When holes self-trapped as a peroxide in the +2 charge state in amorphous gallium zinc oxide (Ga:Zn atomic ratio 1:2) (on atoms up to a few Å from a valence-band-edge O atom initially bound to Zn (1.81 Å), Zn (1.89 Å) and Zn (1.89 Å)) is calculated with r²SCAN (remark: a learned potential made the glass; not checked against measurements, and a related check on crystals missed; a single hole may be bound too weakly; one site in one model; includes a lasting rearrangement of the glass; a lower form of another sort isn't counted; the holes would rather be in the valence band), the effective correlation energy U is -0.56 eV.